Simulation summary

## monoclinic CaPS3 (C2/m)
rev-vdW-DF2 results
volume: 24 Å³ per atom

## layered LiMoO2 (R-3m), (10-10) surface, 8.0 Å film
PBEsol+DMFT results
largest lasting moment of a d shell in the paramagnet: 0.369 μB
largest instantaneous moment of a d shell: 1.809 μB
mass enhancement of the quasiparticles: 1.268

## CaLa2As2 (P4/mbm), (100) surface, 8.0 Å film
r²SCAN+D3(BJ) results
work function: 3.0 eV

## trigonal Ta2Mo2CN3 (P3m1)
rVV10 results
formation energy: -0.6 eV per atom

## Co4PtNi (Pmm2), neutral Co vacancy (next to 11 Co and 1 Ni), 36-atom cell
PBEsol results
mean outward shift of the defect site's first shell of neighbours: -0.018 Å
largest shift of a host atom: 0.075 Å

## rhombohedral ScGa3Al3N7 (R3m)
HSE06 results
calculated widest gap near the Fermi level: 2.563 eV
calculated gap between filled and empty levels: 2.563 eV

## Co2FeSi (Fm-3m), Pt substituting for Fe, 12.5% Pt
r2SCAN results
density of states within about 0.4 eV of the Fermi level: 0.333 states/eV per atom
spin polarisation near the Fermi level: -12.81 %
net spin moment of the cell: 44.23 μB
largest spin moment on one atom: 3.130 μB

## Ca3Ag2F8 (P2/m)
LDA results
calculated band gap: 2.2 eV